Relaxed structures from a DFT study of W on Hf's site near the interface of amorphous HfO2 on amorphous SiO2

They can include metastable forms and reference structures, such as a clean host or a free molecule. Learned potentials proposed many of the starting structures, and made any amorphous part.

A periodic cell (Hf39O150Si35W, charge -2, net moment 2 μB), relaxed in r2SCAN:
225
Lattice="11 0 0 0 11 0 0 0 24.3671" pbc="T T T"
O 7.043 3.769 0.04
W 3.505 0.014 0.11
Hf 8.021 7.405 0.14
Si 8.017 2.468 0.192
O 1.161 3.424 0.548
O 0.684 8.975 0.512
O 7.092 1.364 0.981
O 9.32 2.899 1.082
Hf 4.211 7.684 1.096
Hf 10.613 4.725 1.226
O 6.158 8.076 1.242
O 1.893 0.382 1.404
O 8.687 5.878 1.507
O 8.899 8.69 1.453
Hf 7.269 10.117 1.453
Hf 10.983 10.615 1.492
O 4.213 1.185 1.646
O 9.055 0.159 1.949
Hf 2.45 2.359 1.952
O 0.625 5.974 2.367
O 3.382 6.497 2.527
O 2.994 8.834 2.468
O 4.266 3.445 2.613
Hf 5.754 1.988 2.746
O 5.806 10.843 2.783
O 0.132 1.361 2.912
O 7.388 3.121 2.99
O 0.161 9.143 3.006
Hf 3.649 10.631 2.954
Hf 9.217 1.914 3.074
Hf 7.905 5.056 3.235
O 1.487 3.55 3.322
O 9.8 4.192 3.252
Hf 1.627 7.666 3.432
Hf 9.314 8.33 3.42
O 7.521 9.257 3.383
O 5.992 5.595 3.66
O 2.687 1.228 3.778
Hf 4.04 5.115 3.777
O 8.11 0.666 4.301
Hf 0.372 4.989 4.385
O 8.281 6.739 4.397
O 10.795 7.05 4.453
O 5.471 1.51 4.7
O 2.172 5.938 4.717
O 4.393 9.961 4.787
Hf 6.435 10.219 4.775
Hf 1.151 1.967 4.852
O 9.98 2.35 5.103
O 2.084 8.649 5.165
O 9.414 9.107 5.321
O 3.927 3.839 5.391
O 0.274 0.192 5.47
O 7.6 4.453 5.466
O 6.093 8.262 5.471
O 4.462 6.315 5.593
Hf 6.524 6.328 5.686
O 1.274 3.805 5.816
Hf 9.204 0.272 5.965
O 10.156 5.249 6.109
Hf 4.014 8.388 6.124
Hf 9.774 7.269 6.242
Hf 4.445 2.115 6.327
O 2.439 1.558 6.518
Hf 9.023 3.561 6.516
Hf 2.745 5.079 6.643
O 7.28 10.592 6.598
Hf 0.954 9.827 6.73
O 8.393 1.741 7.1
O 8.002 6.785 7.111
O 0.394 7.901 7.243
O 2.815 9.657 7.39
O 4.882 0.429 7.464
O 3.163 6.938 7.526
O 5.924 2.77 7.601
O 9.904 10.187 7.585
O 5.061 8.66 7.883
O 0.009 2.916 8.019
O 3.404 3.56 7.958
O 1.256 5.425 8.07
O 5.788 5.665 8.095
Hf 6.793 0.859 8.157
O 0.988 0.197 8.375
Hf 1.785 2.023 8.418
O 8.78 4.121 8.469
Hf 1.665 7.344 8.843
Hf 7.761 5.907 8.949
Hf 4.011 10.264 8.956
Hf 5.095 3.902 9.219
Hf 10.825 4.51 9.206
O 9.742 6.355 9.33
Hf 4.878 7.28 9.305
O 3.325 1.181 9.499
O 6.107 10.347 9.545
Hf 10.256 10.589 9.513
O 8.44 0.971 9.568
O 3.184 8.428 9.703
O 0.434 8.83 9.705
O 6.917 7.468 9.825
O 3.766 5.707 9.935
O 5.956 2.081 10.045
O 6.871 4.492 10.18
O 1.407 3.476 10.263
Hf 8.002 2.763 10.471
O 1.062 6.206 10.545
O 9.062 9.164 10.559
O 0.025 0.882 10.783
O 9.842 3.586 10.864
Hf 10.379 7.563 10.928
Hf 7.08 9.272 10.92
O 4.013 3.557 11.014
O 5.147 8.255 11.296
O 3.912 10.514 11.267
Hf 4.244 1.591 11.364
Hf 2.578 4.964 11.418
Hf 0.294 2.495 11.791
O 9.005 6.544 12.041
Si 4.2 9.229 12.193
O 7.32 10.767 12.155
O 2.403 1.81 12.314
O 7.917 2.297 12.355
O 0.32 7.966 12.598
O 5.469 1.507 12.907
O 0.985 4.247 12.937
Si 7.03 1.099 13.002
O 3.455 5.818 13.002
O 7.278 8.164 13.012
O 2.948 8.61 13.017
Si 8.409 7.041 13.425
O 5.196 9.695 13.425
O 0.299 1.754 13.673
Si 1.848 1.357 13.792
O 2.029 10.796 14.014
Si 0.063 7.613 14.133
Si 6.157 8.629 14.145
O 9.607 4.123 14.289
O 7.712 5.889 14.319
Si 4.306 5.997 14.347
Si 0.21 4.53 14.362
O 5.339 7.267 14.393
O 9.469 7.817 14.394
Si 2.352 9.283 14.376
O 7.513 0.851 14.536
O 5.086 4.588 14.605
O 0.409 6.112 14.577
O 2.745 2.152 14.865
O 1.029 8.587 14.98
Si 8.417 4.739 15.219
O 7.027 9.34 15.321
O 3.449 9.263 15.569
O 3.455 6.254 15.728
Si 7.652 10.814 15.741
O 7.224 3.789 15.814
O 0.701 3.866 15.755
Si 5.599 3.9 15.98
Si 3.357 1.999 16.347
O 4.908 2.456 16.268
O 9.172 10.853 16.342
O 9.204 5.387 16.479
O 0.258 1.454 16.815
O 3.068 0.506 16.863
O 6.756 0.304 16.988
Si 3.352 9.94 17.029
Si 0.86 2.961 17.073
O 5.067 4.83 17.222
Si 4.199 6.213 17.174
O 2.462 2.917 17.345
O 5.306 7.377 17.397
Si 9.999 0.667 17.484
O 4.726 9.864 17.802
O 2.323 9.088 17.934
Si 8.937 5.736 18.027
O 7.609 6.585 18.14
Si 6.154 10.417 18.176
O 9.131 1.828 18.253
O 3.098 6.506 18.325
O 0.123 3.508 18.42
Si 6.441 7.57 18.539
O 7.026 9.082 18.483
O 10.162 6.582 18.627
O 10.478 10.656 18.66
O 8.68 4.365 18.833
Si 2.604 7.908 19.02
Si 9.676 3.127 19.074
O 6.008 0.334 19.47
O 1.245 7.613 19.767
O 5.92 7.191 20.025
Si 10.703 7.282 19.975
O 3.669 8.448 20.12
Si 9.958 10.287 20.162
O 9.944 8.679 20.295
O 8.453 10.819 20.351
Si 7.065 0.573 20.648
O 9.708 2.911 20.691
O 7.251 2.159 20.755
Si 4.742 7.657 21.049
O 10.562 6.264 21.22
O 10.88 0.017 21.269
Si 8.373 2.917 21.633
O 3.954 6.394 21.663
O 6.434 0.027 21.999
O 7.784 4.378 21.963
O 5.394 8.623 22.172
O 1.109 2.023 22.52
Si 0.535 0.491 22.677
O 5.162 4.332 22.68
O 1.146 7.643 22.733
O 2.549 4.337 22.756
Si 10.765 6.726 22.776
Si 3.87 5.309 22.878
O 1.806 10.402 22.888
O 8.55 2.12 23.043
Si 6.174 9.797 22.983
Si 6.673 4.703 23.119
O 9.479 7.553 23.216
Si 1.955 3.017 23.498
O 6.78 6.24 23.483
Si 1.645 8.895 23.633
O 7.537 9.332 23.735
O 10.842 5.469 23.787
O 10.638 0.356 23.981
O 3.22 8.832 24.089
O 3.111 2.142 24.209
O 3.925 6.11 24.267
O 5.437 10.39 24.279

A periodic cell (Hf39O150Si35W, charge -1, net moment 1 μB), relaxed in r2SCAN:
225
Lattice="11 0 0 0 11 0 0 0 24.3671" pbc="T T T"
W 3.451 0.024 0.046
O 7.023 3.716 0.054
Si 8.034 2.439 0.188
Hf 7.976 7.398 0.171
O 0.656 8.962 0.517
O 1.148 3.437 0.566
O 7.117 1.306 0.954
O 9.325 2.892 1.082
Hf 4.19 7.644 1.075
Hf 10.59 4.757 1.22
O 6.112 8.093 1.245
O 1.977 0.265 1.433
O 8.67 5.88 1.514
O 8.902 8.684 1.466
Hf 7.34 10.139 1.509
Hf 10.995 10.597 1.527
O 4.201 1.174 1.601
O 9.095 0.158 1.998
Hf 2.402 2.324 1.988
O 0.623 5.97 2.371
O 3.028 8.834 2.438
O 3.379 6.485 2.521
O 4.246 3.418 2.595
Hf 5.751 1.992 2.729
O 0.212 1.407 2.822
O 5.806 10.84 2.763
O 7.406 3.089 2.972
O 0.175 9.135 3.016
Hf 3.673 10.624 2.96
Hf 9.263 1.942 3.091
O 9.814 4.188 3.242
Hf 7.899 5.036 3.26
O 1.541 3.554 3.362
Hf 1.65 7.662 3.443
Hf 9.328 8.313 3.442
O 7.542 9.27 3.406
O 5.988 5.562 3.653
O 2.701 1.2 3.784
Hf 4.03 5.092 3.777
O 8.134 0.685 4.302
Hf 0.382 4.989 4.395
O 8.283 6.735 4.389
O 10.812 7.05 4.463
O 5.476 1.514 4.678
O 2.182 5.94 4.715
O 4.399 9.976 4.782
Hf 6.44 10.234 4.79
Hf 1.192 1.98 4.897
O 10.031 2.363 5.085
O 2.109 8.654 5.146
O 9.431 9.098 5.327
O 0.291 0.192 5.449
O 3.928 3.827 5.383
O 7.627 4.449 5.449
O 6.096 8.264 5.461
O 4.474 6.306 5.588
Hf 6.534 6.329 5.696
O 1.287 3.819 5.835
Hf 9.222 0.259 5.966
O 10.169 5.254 6.11
Hf 4.029 8.384 6.131
Hf 4.467 2.119 6.339
Hf 9.8 7.27 6.267
O 2.456 1.565 6.53
Hf 9.047 3.558 6.528
O 7.297 10.592 6.595
Hf 2.763 5.082 6.656
Hf 0.976 9.84 6.733
O 8.421 1.736 7.089
O 8.012 6.792 7.106
O 0.426 7.912 7.238
O 2.84 9.671 7.378
O 4.909 0.431 7.455
O 3.173 6.95 7.517
O 5.95 2.776 7.595
O 9.925 10.185 7.582
O 5.079 8.661 7.88
O 0.018 2.927 8.005
O 3.427 3.558 7.953
O 1.275 5.43 8.069
O 5.808 5.673 8.084
Hf 6.814 0.869 8.168
O 1.003 0.205 8.36
Hf 1.791 2.03 8.45
O 8.79 4.13 8.461
Hf 1.681 7.349 8.851
Hf 7.776 5.918 8.952
Hf 4.034 10.268 8.957
Hf 5.113 3.908 9.225
Hf 10.837 4.519 9.203
O 9.764 6.369 9.302
Hf 4.894 7.286 9.311
O 3.346 1.183 9.493
O 6.125 10.354 9.541
Hf 10.27 10.595 9.513
O 8.46 0.984 9.567
O 3.2 8.437 9.694
O 0.45 8.836 9.7
O 6.931 7.478 9.822
O 3.78 5.711 9.926
O 5.974 2.087 10.037
O 6.886 4.502 10.18
O 1.422 3.476 10.25
Hf 8.013 2.77 10.484
O 1.07 6.204 10.541
O 9.077 9.176 10.557
O 0.067 0.904 10.745
O 9.856 3.594 10.857
Hf 10.388 7.57 10.924
Hf 7.095 9.277 10.928
O 4.027 3.56 11.008
O 5.156 8.262 11.29
O 3.925 10.518 11.264
Hf 4.253 1.593 11.373
Hf 2.59 4.967 11.419
Hf 0.305 2.501 11.792
O 9.002 6.551 12.015
O 7.334 10.779 12.149
Si 4.211 9.232 12.194
O 2.415 1.818 12.314
O 7.934 2.303 12.364
O 0.329 7.961 12.59
O 5.484 1.515 12.906
O 0.995 4.247 12.931
Si 7.045 1.104 13.009
O 3.463 5.825 12.992
O 7.284 8.169 13.005
O 2.96 8.61 13.016
Si 8.413 7.037 13.409
O 5.21 9.699 13.422
O 0.304 1.743 13.661
Si 1.857 1.357 13.791
O 2.049 10.796 14.005
Si 0.071 7.611 14.128
Si 6.165 8.627 14.145
O 9.613 4.126 14.273
O 7.712 5.881 14.292
Si 4.31 5.999 14.343
Si 0.216 4.532 14.359
O 5.346 7.266 14.387
O 9.474 7.806 14.379
Si 2.361 9.283 14.376
O 7.524 0.844 14.54
O 5.08 4.586 14.598
O 0.423 6.112 14.572
O 2.742 2.158 14.867
O 1.032 8.593 14.971
Si 8.415 4.734 15.2
O 7.033 9.332 15.323
O 3.451 9.262 15.576
O 3.454 6.26 15.72
Si 7.649 10.808 15.747
O 7.221 3.786 15.797
O 0.697 3.862 15.75
Si 5.597 3.901 15.974
O 4.902 2.46 16.272
Si 3.351 2.002 16.351
O 9.163 10.842 16.362
O 9.194 5.386 16.462
O 0.246 1.456 16.819
O 3.061 0.507 16.863
O 6.737 0.302 16.981
Si 3.343 9.941 17.035
Si 0.852 2.962 17.072
O 5.072 4.839 17.214
Si 4.196 6.218 17.167
O 2.452 2.917 17.35
O 5.296 7.389 17.395
Si 9.989 0.671 17.492
O 4.707 9.869 17.828
O 2.311 9.088 17.939
Si 8.925 5.737 18.008
O 7.606 6.599 18.125
Si 6.141 10.422 18.177
O 9.109 1.831 18.25
O 3.095 6.506 18.321
O 0.106 3.513 18.414
Si 6.436 7.577 18.529
O 7.017 9.092 18.49
O 10.156 6.574 18.61
O 10.472 10.68 18.686
O 8.66 4.372 18.823
Si 2.589 7.901 19.016
Si 9.656 3.135 19.061
O 6.006 0.343 19.472
O 1.23 7.601 19.765
O 5.917 7.191 20.019
Si 10.685 7.278 19.957
O 3.647 8.433 20.135
Si 9.94 10.28 20.17
O 9.92 8.673 20.277
O 8.444 10.826 20.39
Si 7.049 0.572 20.66
O 9.684 2.915 20.68
O 7.219 2.158 20.792
Si 4.73 7.628 21.036
O 10.519 6.277 21.216
O 10.867 10.966 21.311
Si 8.364 2.919 21.635
O 3.952 6.352 21.644
O 6.396 0.005 22.001
O 7.774 4.376 21.994
O 5.375 8.579 22.192
O 1.006 2.061 22.515
Si 0.476 0.521 22.698
O 5.146 4.297 22.705
O 1.075 7.712 22.69
O 2.537 4.299 22.754
Si 10.707 6.763 22.761
Si 3.855 5.277 22.862
O 8.574 2.113 23.04
Si 6.123 9.779 22.981
O 1.805 10.48 22.968
Si 6.656 4.67 23.149
O 9.403 7.565 23.212
Si 1.885 3.018 23.497
O 6.744 6.202 23.548
Si 1.605 8.907 23.633
O 10.836 5.522 23.791
O 7.455 9.373 23.807
O 10.627 0.366 24.029
O 3.184 8.848 24.074
O 2.991 2.044 24.18
O 3.875 6.096 24.243
O 5.254 10.421 24.198

A periodic cell (Hf39O150Si35W), relaxed in r2SCAN:
225
Lattice="11 0 0 0 11 0 0 0 24.3671" pbc="T T T"
O 7.002 3.712 0.031
Si 8.022 2.447 0.177
Hf 7.836 7.38 0.267
O 1.122 3.458 0.58
O 0.624 8.905 0.554
O 7.088 1.299 0.926
O 9.296 2.912 1.092
Hf 4.114 7.562 1.1
Hf 10.535 4.79 1.216
O 1.945 0.176 1.309
O 6.014 7.848 1.361
O 8.886 8.726 1.477
Hf 10.964 10.555 1.526
O 4.147 1.094 1.602
O 8.611 5.914 1.573
Hf 7.431 10.218 1.621
O 9.119 0.228 2.01
Hf 2.344 2.303 2.023
O 0.585 5.962 2.388
O 3.034 8.846 2.461
O 4.209 3.383 2.595
O 3.3 6.453 2.551
O 0.254 1.437 2.742
Hf 5.724 2.002 2.73
O 5.815 10.836 2.78
O 7.396 3.058 2.985
O 0.153 9.135 3.039
Hf 3.722 10.585 3.04
Hf 9.298 1.99 3.119
O 9.8 4.186 3.248
Hf 7.862 5.02 3.323
O 1.584 3.549 3.408
Hf 1.635 7.661 3.478
Hf 9.319 8.268 3.464
O 7.555 9.262 3.456
O 5.953 5.502 3.701
O 2.656 1.125 3.761
Hf 3.991 5.06 3.806
O 8.159 0.688 4.308
Hf 0.369 4.98 4.421
O 8.262 6.719 4.425
O 10.809 7.043 4.486
O 5.445 1.519 4.668
O 2.159 5.941 4.749
O 4.413 9.99 4.834
Hf 6.455 10.22 4.847
Hf 1.218 1.98 4.954
O 10.075 2.381 5.088
O 2.124 8.666 5.153
O 9.432 9.08 5.332
O 0.297 0.189 5.447
O 3.901 3.803 5.393
O 7.641 4.434 5.479
O 6.083 8.243 5.483
O 4.455 6.284 5.612
Hf 6.519 6.3 5.764
O 1.283 3.823 5.866
Hf 9.237 0.242 5.976
O 10.17 5.258 6.13
Hf 4.031 8.361 6.172
Hf 9.806 7.274 6.307
Hf 4.48 2.122 6.379
O 2.467 1.561 6.551
Hf 9.075 3.549 6.574
O 7.314 10.583 6.619
Hf 2.76 5.079 6.691
Hf 0.99 9.842 6.747
O 8.444 1.723 7.094
O 8.018 6.807 7.131
O 0.448 7.914 7.244
O 2.849 9.666 7.403
O 4.931 0.43 7.469
O 3.179 6.951 7.54
O 5.972 2.782 7.606
O 9.932 10.167 7.587
O 5.092 8.66 7.9
O 0.015 2.943 8.009
O 3.441 3.548 7.965
O 1.283 5.438 8.093
O 5.837 5.682 8.067
Hf 6.829 0.882 8.204
O 0.998 0.216 8.339
Hf 1.783 2.031 8.503
O 8.792 4.135 8.486
Hf 1.69 7.363 8.874
Hf 7.794 5.933 8.979
Hf 4.053 10.267 8.981
Hf 5.127 3.914 9.247
Hf 10.843 4.53 9.225
O 9.785 6.386 9.294
Hf 4.91 7.289 9.341
O 3.353 1.175 9.502
Hf 10.279 10.614 9.515
O 8.478 1.006 9.585
O 6.141 10.363 9.561
O 3.216 8.436 9.714
O 0.464 8.859 9.697
O 6.944 7.487 9.841
O 3.812 5.698 9.924
O 5.989 2.091 10.042
O 1.433 3.486 10.249
O 6.889 4.517 10.198
Hf 8.018 2.786 10.519
O 1.088 6.228 10.566
O 9.086 9.197 10.556
O 0.126 0.946 10.69
O 9.866 3.605 10.876
Hf 10.4 7.599 10.933
O 4.037 3.554 11.013
Hf 7.109 9.285 10.96
O 5.167 8.262 11.301
O 3.938 10.514 11.276
Hf 4.259 1.589 11.394
Hf 2.609 4.97 11.432
Hf 0.32 2.51 11.806
O 9.022 6.566 12.01
Si 4.219 9.227 12.211
O 7.357 10.79 12.172
O 2.425 1.823 12.318
O 7.939 2.313 12.394
O 0.304 8.066 12.591
O 5.493 1.514 12.918
O 1.034 4.249 12.92
Si 7.054 1.108 13.04
O 3.504 5.827 12.979
O 7.292 8.166 13.009
O 2.969 8.596 13.024
Si 8.423 7.035 13.409
O 5.223 9.693 13.432
O 0.315 1.736 13.657
Si 1.869 1.352 13.796
O 2.07 10.791 13.985
Si 0.062 7.66 14.122
Si 6.181 8.626 14.162
O 9.659 4.122 14.268
Si 0.251 4.566 14.345
O 7.736 5.858 14.271
Si 4.341 5.987 14.34
O 5.37 7.26 14.405
O 9.467 7.814 14.39
Si 2.368 9.281 14.38
O 0.44 6.151 14.494
O 7.518 0.851 14.572
O 5.108 4.571 14.585
O 2.757 2.148 14.87
O 1.029 8.616 14.984
Si 8.444 4.719 15.187
O 7.054 9.334 15.333
O 3.456 9.258 15.576
O 0.774 3.954 15.744
O 3.46 6.231 15.701
O 7.249 3.772 15.785
Si 7.679 10.806 15.77
Si 5.622 3.877 15.96
O 4.932 2.43 16.254
O 9.212 10.85 16.342
Si 3.375 1.987 16.352
O 9.224 5.381 16.444
O 0.286 1.536 16.708
O 3.053 0.498 16.874
O 6.789 0.272 17.032
Si 0.905 3.019 17.045
Si 3.334 9.928 17.039
O 5.083 4.812 17.197
Si 4.187 6.178 17.153
O 2.499 2.935 17.34
Si 10.076 0.717 17.416
O 5.264 7.366 17.4
O 4.706 9.861 17.817
O 2.304 9.05 17.928
Si 8.93 5.736 17.985
O 7.583 6.556 18.076
O 9.183 1.863 18.177
Si 6.142 10.38 18.192
O 3.071 6.45 18.297
O 0.159 3.536 18.405
Si 6.421 7.527 18.518
O 6.997 9.04 18.512
O 10.138 6.6 18.595
O 10.693 10.76 18.587
O 8.693 4.374 18.812
Si 9.701 3.146 19.031
Si 2.575 7.849 18.99
O 5.993 0.278 19.513
O 1.24 7.524 19.781
Si 10.67 7.304 19.938
O 5.914 7.116 20.01
Si 10.06 10.349 20.024
O 8.579 10.956 20.018
O 3.65 8.393 20.091
O 9.985 8.754 20.178
Si 7.185 0.528 20.545
O 9.686 2.905 20.654
O 7.221 2.103 20.815
Si 4.716 7.582 20.994
O 10.377 6.377 21.233
O 10.875 0.006 21.273
Si 8.367 2.909 21.614
O 3.919 6.332 21.625
O 6.912 10.725 21.894
O 7.739 4.354 21.955
O 5.346 8.548 22.154
O 0.988 2.04 22.581
Si 0.422 0.51 22.695
O 2.492 4.289 22.722
O 5.113 4.283 22.696
O 0.975 7.745 22.693
Si 3.817 5.257 22.834
Si 10.556 6.851 22.781
Si 6.072 9.802 22.85
O 8.601 2.139 23.04
O 1.768 10.473 22.999
Si 6.633 4.656 23.114
O 9.261 7.657 23.272
O 4.882 10.799 23.429
Si 1.856 3.043 23.517
O 6.733 6.189 23.511
Si 1.563 8.882 23.661
O 10.711 5.595 23.802
O 10.559 0.282 24.007
O 3.139 8.896 24.148
O 7.056 9.416 24.069
O 3.025 2.121 24.22
O 3.796 6.067 24.219
W 3.336 0.113 24.326

A periodic cell (Hf39O150Si35W, charge -1, net moment 3 μB), relaxed in r2SCAN:
225
Lattice="11 0 0 0 11 0 0 0 24.3671" pbc="T T T"
W 3.327 10.974 0.021
O 7 3.715 0.051
Hf 8.034 7.371 0.131
Si 7.956 2.397 0.184
O 0.691 8.816 0.491
O 1.147 3.356 0.579
O 6.984 1.279 0.921
O 1.606 0.408 1.048
Hf 4.285 7.64 0.971
O 9.269 2.827 1.074
Hf 10.584 4.665 1.169
O 6.218 8.005 1.25
Hf 10.844 10.471 1.344
O 8.995 8.707 1.396
O 8.693 5.833 1.482
Hf 7.237 10.063 1.465
O 3.984 0.812 1.822
O 8.99 0.157 1.935
Hf 2.262 2.119 2.007
O 3.167 8.976 2.202
O 0.635 5.904 2.309
O 4.186 3.328 2.534
O 3.444 6.548 2.474
Hf 5.655 1.909 2.674
O 0.156 1.372 2.863
O 5.803 10.742 2.913
O 7.354 3.008 2.97
O 0.212 9.147 2.96
Hf 9.231 1.876 3.073
O 9.817 4.124 3.231
Hf 7.906 4.965 3.201
Hf 1.731 7.685 3.253
O 7.56 9.143 3.308
O 1.529 3.463 3.394
Hf 9.372 8.285 3.384
Hf 3.694 10.425 3.458
O 5.989 5.483 3.647
Hf 4.025 5.033 3.69
O 2.537 0.993 3.861
O 8.163 0.59 4.338
Hf 0.404 5.009 4.323
O 8.35 6.659 4.321
O 10.922 7.116 4.422
O 5.378 1.636 4.628
O 2.215 5.955 4.623
O 2.617 8.745 4.704
Hf 6.654 10.091 4.83
Hf 1.129 1.977 4.941
O 10.004 2.3 5.14
O 4.653 10.136 5.183
O 3.887 3.839 5.348
O 9.297 9.095 5.299
O 7.658 4.405 5.448
O 6.152 8.164 5.445
O 0.293 0.151 5.612
O 4.498 6.26 5.592
Hf 6.564 6.216 5.679
O 1.274 3.852 5.819
Hf 9.213 0.313 6.033
O 10.191 5.288 6.03
Hf 4.123 8.34 6.148
Hf 9.844 7.301 6.201
Hf 4.468 2.151 6.324
Hf 9.107 3.592 6.548
O 2.436 1.598 6.578
Hf 2.762 5.129 6.587
O 7.31 10.621 6.68
O 8.398 1.801 7.133
O 8.062 6.78 7.059
O 0.472 8.022 7.144
Hf 0.868 10.057 7.131
O 2.796 9.675 7.399
O 4.899 0.517 7.535
O 3.188 6.983 7.489
O 5.931 2.846 7.582
O 9.849 10.276 7.717
O 3.426 3.649 7.947
O 5.102 8.719 7.912
O 0.022 3.014 8.005
O 1.261 5.495 8.032
O 5.84 5.732 8.073
Hf 6.793 0.938 8.207
Hf 1.843 2.205 8.465
O 8.816 4.212 8.469
O 0.917 0.41 8.626
Hf 1.684 7.405 8.798
Hf 7.8 5.996 8.931
Hf 4.039 10.305 8.958
Hf 5.127 3.971 9.221
Hf 10.838 4.601 9.22
O 9.79 6.456 9.284
Hf 4.915 7.329 9.332
O 3.333 1.241 9.498
O 8.455 1.072 9.624
O 0.434 8.912 9.623
O 6.125 10.415 9.59
O 3.203 8.448 9.696
Hf 10.14 10.739 9.685
O 6.953 7.551 9.82
O 3.815 5.744 9.924
O 5.979 2.162 10.04
O 6.894 4.582 10.179
O 1.408 3.515 10.262
Hf 7.998 2.866 10.544
O 1.089 6.253 10.506
O 9.074 9.233 10.638
O 9.854 3.671 10.882
Hf 10.419 7.638 10.908
O 4.013 3.606 11.006
Hf 7.076 9.323 10.98
O 10.876 0.88 11.079
O 5.15 8.294 11.298
O 3.91 10.551 11.254
Hf 4.216 1.639 11.368
Hf 2.607 5.032 11.425
Hf 0.292 2.584 11.86
O 9.006 6.613 11.964
Si 4.197 9.271 12.193
O 7.353 10.848 12.177
O 2.389 1.86 12.323
O 7.871 2.396 12.415
O 0.362 7.933 12.589
O 5.441 1.54 12.897
Si 7.006 1.162 13.035
O 1.032 4.327 12.957
O 3.495 5.883 12.983
O 7.282 8.201 13.007
O 2.941 8.666 13.01
Si 8.419 7.061 13.373
O 5.216 9.727 13.408
Si 1.86 1.415 13.821
O 0.329 1.884 13.75
O 1.998 10.845 14.002
Si 0.077 7.624 14.134
O 7.728 5.885 14.236
Si 6.167 8.664 14.154
O 9.647 4.155 14.268
Si 4.327 6.031 14.35
O 9.477 7.822 14.349
Si 0.248 4.562 14.4
O 5.361 7.3 14.409
Si 2.336 9.335 14.37
O 7.429 0.915 14.579
O 5.087 4.609 14.592
O 0.435 6.144 14.63
O 2.798 2.176 14.877
O 1.012 8.639 14.964
Si 8.427 4.758 15.175
O 7.031 9.385 15.321
O 3.44 9.305 15.55
O 3.457 6.278 15.716
O 7.233 3.813 15.774
O 0.717 3.889 15.794
Si 7.649 10.859 15.758
Si 5.611 3.916 15.966
O 4.944 2.464 16.272
O 9.198 10.919 16.26
Si 3.391 2.015 16.368
O 9.188 5.416 16.44
O 0.294 1.457 16.848
O 3.088 0.524 16.882
Si 3.366 9.955 17.026
O 6.826 0.299 17.071
Si 0.888 2.969 17.104
O 5.064 4.839 17.205
Si 4.183 6.214 17.173
O 2.493 2.936 17.36
O 5.281 7.379 17.421
Si 9.997 0.681 17.458
O 4.76 9.862 17.754
O 2.345 9.095 17.932
Si 8.929 5.741 17.994
O 7.577 6.548 18.128
O 9.142 1.842 18.238
Si 6.171 10.389 18.214
O 3.066 6.493 18.311
O 0.151 3.503 18.455
O 7.022 9.045 18.528
O 10.148 6.617 18.561
Si 6.425 7.537 18.558
O 10.369 10.605 18.61
O 8.709 4.374 18.817
Si 2.589 7.9 19.01
Si 9.687 3.129 19.077
O 5.969 0.263 19.533
O 1.218 7.627 19.746
Si 10.676 7.277 19.932
O 5.902 7.134 20.039
O 3.657 8.41 20.125
Si 9.905 10.264 20.134
O 9.908 8.658 20.295
O 8.412 10.789 20.439
Si 7.011 0.532 20.719
O 9.677 2.884 20.69
O 7.202 2.123 20.788
Si 4.716 7.598 21.05
O 10.911 0.023 21.148
O 10.511 6.214 21.141
Si 8.347 2.88 21.635
O 3.915 6.332 21.654
O 7.789 4.349 21.986
O 6.341 0.015 22.077
O 5.374 8.554 22.189
Si 0.46 0.389 22.626
O 1.089 1.909 22.627
O 5.168 4.283 22.643
Si 10.714 6.642 22.702
O 1.102 7.541 22.662
O 2.55 4.228 22.772
O 1.742 10.304 22.846
Si 3.857 5.225 22.852
O 8.516 2.074 23.044
Si 6.091 9.749 23.024
Si 6.663 4.661 23.126
O 9.449 7.495 23.164
O 6.77 6.195 23.519
Si 1.966 2.927 23.554
Si 1.609 8.773 23.57
O 10.79 5.384 23.721
O 10.434 0.095 23.805
O 7.474 9.317 23.768
O 3.183 8.733 23.985
O 3.929 6.022 24.245
O 3.153 2.083 24.281
O 5.276 10.233 24.342
